[LDA] RhSrPF (space group #129): electronic DOS in a window of about ±0.4 eV centered on the Fermi energy = 0.446 states/eV per atom
[OFR2] La8As5S3 (space group #166): electronic DOS in a window of about ±0.4 eV centered on the Fermi energy = 0.354 states/eV per atom
[r2SCAN] hexagonal magnesium diboride, tantalum replacing magnesium, 1 in 18: electronic DOS in a window of about ±0.4 eV centered on the Fermi energy = 0.198 states/eV per atom
[AM05] Ta-Mo-Ni-Al compound TaMoNiAl (space group #216), rhenium replacing molybdenum, 12.5% Re (remark: doubtful: the average over energy may be far from the value at the Fermi level itself, and can even change the other way): electronic DOS in a window of about ±0.4 eV centered on the Fermi energy = 0.651 states/eV per atom